Computed values

Within DFT (LDA), a two-dimensional (2D) nanosheet of NbSe2Cl2 (-1% uniaxial strain in its plane, at right angles to a shortest lattice vector) is found to have an electron band mass of 1.22 mₑ.
C18H12N2S2 (P-1, no. 2) was studied in rVV10 (remark: without LO-TO splitting), where its highest-frequency Γ mode without LO–TO splitting equals 3166 cm^-1.
Within hybrid DFT (HSE06), FeRhAl2 (P4/mmm) is found to have a N(E) within ~0.2 eV of EF of 0.241 states/eV per atom, a spin polarization ratio near the Fermi energy of -42.57 % and a largest single-site spin moment (m_max) of 0.574 Bohr magnetons.
Within hybrid DFT (HSE06), CuFeCl3Br (P1, no. 1) is found to have a ΔEf of -0.95 eV/atom.
BaSr2MgSb2O (I4mm, no. 107) was studied in TASK (remark: doubtful), where its direction-averaged hole mass mh (harmonic mean) equals 0.530 mₑ.
Within DFT (LDA), KNiGaF6 (P312, no. 149) (spins up-up-down) is found to have a largest single-site spin moment (m_max) of 1.623 Bohr magnetons and a total energy relative to the ferromagnetically initialised calculation of -0.761 meV per Ni atom.
Within DFT (PBEsol), Cu2InAlO4 (P2/m, no. 10) (at 3 GPa) is found to have a d_max from O to its first coordination shell of 2.174 Å and a ΔV/V0 of -1.939 %.
V3NiN (Pm-3m, no. 221) was studied in BEEF-vdW, where its N(E) within ~0.2 eV of EF equals 1.005 states/eV per atom, its G_Hill equals 91.94 GPa, its E_VRH equals 242.6 GPa, its c11 equals 395.9 GPa, its c12 equals 137.8 GPa and its c44 equals 73.07 GPa.
Within DFT (r2SCAN), La3SnC2 (I4/mmm) is found to have a theoretical density of 6.222 g/cm^3, an average nearest-neighbor distance of 2.543 Å, an a of 5.317 Å, a lattice parameter c of 10.56 Å and a ⟨dNN⟩ (C site, 5-fold coordination) of 2.605 Å.
NaYSSe (R3m, no. 160) was studied in HSE06+BSE, where its ground-state direct-exciton binding energy equals 0.546 eV, its E_opt (first bright exciton) equals 3.265 eV, its strong-absorption onset (α = 10 μm⁻¹) equals 3.091 eV, its reflectance R at λ = 589 nm equals 20.36 % and its index of refraction n for 589 nm light equals 2.644.
CsCuF4 (P4/mmm, no. 123) was studied in DFT (r2SCAN), where its index of refraction n for 589 nm light equals 0.874, its index of refraction n for 193 nm light equals 1.321 and its extinction coefficient at 193 nm equals 0.022.
Ge2TiSe2Te2 (C2/m, no. 12) (on the lattice of Ge2SnSe2Te2) was studied in mBEEF (remark: doubtful: a control may not isolate what it is meant to, or may not be quite as described), where its computed Eg^dir equals 0.447 eV.
Na2IrF6 (P-31m, no. 162) (at 15 GPa) was studied in r2SCAN+rVV10 (remark: doubtful: the run may have ended in a false, metastable or unconverged electronic or spin state), where its N(E) within ~0.2 eV of EF equals 0.616 states/eV per atom, its spin polarization ratio near the Fermi energy equals -99.76 % and its largest single-site spin moment (m_max) equals 0.569 Bohr magnetons.
CoNi5 (Cmmm, no. 65) was studied in PBEsol+DMFT, where its largest paramagnetic-state d-shell local moment at long times equals 1.313 Bohr magnetons, its maximum short-time (τ = 0) d-shell moment equals 1.760 Bohr magnetons and its quasiparticle mass enhancement equals 2.552.
Within DFT (PBEsol), La4BiAs2Te (Imma, no. 74) is found to have a volume per atom of 31.2 Å3/atom.
Hf3Au5 (P4/mmm) was studied in SevenNet-0 (machine-learned potential), where its volume per atom equals 19.0 Å3/atom.
Eu2Zn2GeSn (P-6m2, no. 187) was studied in DFT (r2SCAN) (remark: doubtful: it relaxed to a cell whose proportions differ from the given one's by over 8%; without LO-TO splitting), where its highest-frequency Γ mode without LO–TO splitting equals 226 cm^-1.
Within DFT (PBEsol), BaSrCrSnO6 (F-43m, no. 216) is found to have a N(E) within ~0.2 eV of EF of 0.486 states/eV per atom, a spin polarization ratio near the Fermi energy of 100 % and a largest single-site spin moment (m_max) of 1.904 Bohr magnetons.
Within SCAN, MgSn2ZnTe4 (Pmm2) is found to have an electron band mass of 0.28 mₑ.
Within MS-PBEl, Zr3MoCN3 (P4/mmm, no. 123) is found to have a N(E) within ~0.2 eV of EF of 0.471 states/eV per atom.
Within DFT (PBEsol), Ta3Mn8Zn (P3m1, no. 156) is found to have an a of 4.699 Å, a lattice parameter c of 7.762 Å, a theoretical density of 11.72 g/cm^3 and an average nearest-neighbor distance of 2.438 Å.
BaMgAg2Au3 (C2, no. 5) was studied in HSE12s, where its volume per atom equals 21.9 Å3/atom.
Ga5PSb4 (I-4, no. 82) (at 3 GPa) was studied in PET-OMAD-S (machine-learned potential), where its c44 equals 41.56 GPa, its isotropic Poisson ratio (VRH) equals 0.303, its longitudinal sound speed in the polycrystalline material equals 4.354 km/s, its speed of sound (shear waves, polycrystal) equals 2.316 km/s and its elastic Debye temperature θD equals 262.7 K.
Within MACE-MPA-0 (machine-learned potential), Ta4MoRuC2N4 (Cm, no. 8) (+0.5% biaxial strain in the (001) plane) (remark: doubtful: it relaxed to a cell whose proportions differ from the given one's by over 8%) is found to have a volume per atom of 11.3 Å3/atom.
CsRbO2 (C2/c) was studied in LAK, where its electron band mass equals 1.15 mₑ.
Within DFT (r2SCAN), Ca2Al2S2Se3 (P-3m1) (remark: doubtful: it includes the strain energy of another functional's geometry) is found to have a ΔEf of -1.64 eV/atom.
Mn2NiGaN (P4/mmm, no. 123) was studied in DFT (LDA), where its computed electronic band gap equals 0.00 eV.
Within rSCAN, WMn2Al (P4/mmm) is found to have a N(E) within ~0.2 eV of EF of 0.573 states/eV per atom, an average band velocity magnitude at EF of 3.125 10⁵ m/s and a largest single-site spin moment (m_max) of 3.170 Bohr magnetons.
Within hybrid DFT (HSE06), Nb4MnCrB4 (P4/m) is found to have a lowest zone-centre optic mode frequency (negative when imaginary) of 158.5 cm^-1.
Within DFT (PBEsol), Ru3Co2Al5 (R-3m, no. 166) (at 3 GPa) is found to have a volume per atom of 12.3 Å3/atom.
Li2Ba2AsBi (Amm2, no. 38) was studied in TPSS (remark: doubtful: it includes the strain energy of another functional's geometry), where its ΔEf equals -0.97 eV/atom.
Within hybrid DFT (HSE06), MgCd2Sc6Al3 (C2/m, no. 12) (on the lattice of MgCd2Sc6In3) is found to have a computed electronic band gap of 0.00 eV.